DFT results

Crystal; Symmetry; System; Theory; Remark; Result
Ga2SeTe2; Imm2; +0.75% uniaxial strain parallel to [100]; GLLB-SC; -; hole mass (harmonic mean over directions) 0.429 m_e
lanthanum iron aluminum oxide La2FeAlO6; C2/m; -; r2SCAN meta-GGA; doubtful; hole mass (harmonic mean over directions) 1.704 m_e
intermetallic Nb11Cr; Cmmm; -; PET-OMat-S (machine-learned potential); without LO-TO splitting; top optical phonon 230 cm-1
barium niobium phosphide BaNbP2; R-3m; -; PET-MAD-S 1.6 (machine-learned potential); -; energy of formation -0.99 eV/atom